First-principles data

compound  system  method  remark  result
InMe3 adsorbed on bare bixbyite In2O3(111)  coverage 0.56 per nm², intact  HSE06-D3//r2SCAN+rVV10  not checked against measurements; at best metastable, as a reacted form is lower in r2SCAN+rVV10  adsorption energy (negative if bound) -1.63 eV
H2 adsorbed on the F-precovered (16.9 nm⁻²), Si-terminated (112) surface of tetragonal MoSi2  1.24 nm² cell  RPBE//rev-vdW-DF2  the same calculation in rev-vdW-DF2 missed its lab check on clean surfaces; the surface itself rearranges; may include a further rebuilding of the surface  adsorption energy E_ads (negative = bound) 0.02 eV; ΔE_ads relative to the clean surface (positive = weaker adsorption) 0.00 eV
N2H4 adsorbate on monoclinic HfO2(001) bearing 7.6 bridging F per nm² from fluorination  coverage 0.95 per nm², intact  r2SCAN+rVV10  not checked against measurements; one of several forms of this termination; the surface is metastable, as it has a lower form  adsorption energy (negative if bound) -2.18 eV
HfCp2Cl2 adsorbed on hydroxylated anatase TiO2(001), with 4.7 terminal OH per nm²  coverage 0.78 per nm², intact  r2SCAN+rVV10  not checked against measurements; the real surface's reconstruction is left out  adsorption energy (negative if bound) -0.96 eV
AlMe2Cl adsorbed on α-cristobalite SiO2(101) with 4.9 Si-H per nm²  coverage 0.61 per nm², intact  r2SCAN+rVV10  not checked against measurements; counts from the monomer, though the vapour can be largely dimers  adsorption energy (negative if bound) -0.69 eV
CH3CH2CH2CH3 adsorbed on Al-terminated γ-TiAl(110)  -  optB88-vdW//rev-vdW-DF2  the same calculation in rev-vdW-DF2 missed its lab check  adsorption energy E_ads (negative = bound) -0.42 eV; E_form using CH4 gas and H2 gas as references 1.54 eV
AlCl3 adsorbed on GaN(0001), with three F for every four top Ga atoms  coverage 0.95 per nm², intact  HSE06-D3//r2SCAN+rVV10  not checked against measurements; partly dissociated, with a bond stretched by over 18%; the slab has an unscreened polarization field; counts from the monomer, though the vapour can be largely dimers; at best metastable, as a reacted form is lower in r2SCAN+rVV10; a bond of the surface opens  adsorption energy (negative if bound) -3.70 eV
HfCp(NMe2)3 adsorbed on fluorinated β-Ga2O3(010), with 2.9 terminal F and 8.7 bridging F per nm²  coverage 0.73 per nm², intact  RPBE-D3//r2SCAN+rVV10  not checked against measurements; the surface is metastable, as it has a lower form  adsorption energy (negative if bound) -2.49 eV